Calculated properties

formula & case & functional & remark & lower limit of log10 of the uptake rate on Cu(111) over that on HfO2 (150 °C) & lower limit of log10 of the uptake rate on Cu(111) over that on HfO2 (250 °C) & lower limit of log10 of the uptake rate on Cu(111) over that on HfO2 (350 °C) & upper limit of log10 of the uptake rate on Cu(111) over that on HfO2 (150 °C) & upper limit of log10 of the uptake rate on Cu(111) over that on HfO2 (250 °C) & upper limit of log10 of the uptake rate on Cu(111) over that on HfO2 (350 °C) \\
\hline
pair of bare Cu(111) and, as its reference, amorphous HfO2 with 6.7 OH/nm² & initial uptake of methoxo(methyl)bis(methylcyclopentadienyl)hafnium after the inhibitor bis(dimethylamino)dimethylsilane (100 Pa; a full layer wherever it stays), under 10 Pa of precursor & transition-state theory on r2SCAN+rVV10 (no better than guessing on published processes) & this method missed its lab check on sticking probabilities; first steps on ideal surfaces, not a film's selectivity; one patch of a glass that a learned potential made; the limits are for a further step that takes 1 s or no time; this approach missed its lab check on selectivity; uptake on Cu(111) may be too high; uptake on HfO2 is rough & 18.2 & 14.5 & 12.3 & 26.1 & 22.0 & 18.7 \\